DFT results

We ran r2SCAN+rVV10 on the (312) surface of MgZn4Te5 (space group I-4) and found that its E_surf is 0.44 J/m².
We ran DFT-r2SCAN on chalcopyrite AgAlS2 (space group I-42d) and found that its maximum directional lattice thermal conductivity at 300 K from the Boltzmann transport equation with r2SCAN is 1.14 W m-1 K-1 and its lattice thermal conductivity enhancement on isotopic purification at 300 K (r2SCAN) is 0.43 %.
When Ca3CoNb2O9 (space group P21/c) is calculated with DFT-HSE06, the computed smallest direct gap is 3.65 eV.
When CaO (Fm-3m) is measured, the band gap is 7.0 eV. When CaO (space group P63/mmc) is calculated with r2SCAN+rVV10, the computed band gap is 3.56 eV.
When Li5Ag (space group C2/m) is calculated with r2SCAN with the coupling to phonons, the γ (r2SCAN, with SOC correction if any) is 8.20 mJ/(mol K²).
When the (10-12) surface of CaMg2As2 (space group P-3m1) is calculated with DFT-r2SCAN, the E_surf is 0.80 J/m².
We ran r2SCAN+rVV10 on Be2Sn2AsP3 (space group C2) and found that its formation enthalpy is -0.29 eV per atom.
When ScGa3N4 (space group Cm) is calculated with DFT-r2SCAN, the mean atomic volume is 12.2 Å³ per atom.
We ran Boltzmann equation in r2SCAN+rVV10 on SbAs3Se6 (space group P21/m) and found that its average phonon linewidth-to-frequency ratio at 300 K from the Boltzmann transport equation with r2SCAN is 11.23 %.
We ran DFT-r2SCAN on the (010) facet of ScNb3C4 (space group Cmmm) and found that its E_surf is 1.58 J/m².
We ran DFT-r2SCAN on the (311) facet of LaMg3Ga2 (space group C2/m) and found that its E_surf is 0.91 J/m².
When HoPt2Si (space group Pnma) is calculated with DFT-r2SCAN (remark: 4f moments left out), the net magnetic moment μ is 0.00 μB per atom.
We ran r2SCAN+U with independent particles and HSE06's gap, where absorption reaches 1 per μm on Ca2V3O8 (space group C2/m) (gap: HSE06, wavelength: 589, thickness: 50) (remark: by direct transitions alone, 0.32 eV above the indirect gap) and found that its photon energy at which the absorption coefficient reaches 1 μm⁻¹ is 2.78 eV.
When the (001) facet of chalcopyrite CdSnP2 is calculated with r2SCAN+rVV10 (remark: may be polar), the E_surf is 0.93 J/m².
When Mg2HgZnSe4 (space group I-42m) is calculated with DFT-r2SCAN, the shear elastic modulus is 19 GPa and the E is 51 GPa.
We ran DFT-HSE06 on TlY2CuS4 (space group Cmcm) and found that its birefringence Δn (λ = 248 nm, HSE06 bands) is 0.430 and its real part of the complex refractive index at 248 nm from HSE06 bands is 2.91.